Compound & Space group & System & Method & Remark & Binding energy of interstitial He to the vacancy (positive if they attract, without zero-point energy) [eV] & Binding energy of interstitial He to the vacancy (positive if they attract, with zero-point energy from r2SCAN) [eV] \\
\hline
hexagonal AlCTi$_{2}$ & P6$_{3}$/mmc, No. 194 & He bound to the Al vacancy, He next to 3 Ti & r²SCAN+rVV10 on rescaled r²SCAN geometries & not checked against measurements & 1.84 & 1.85 \\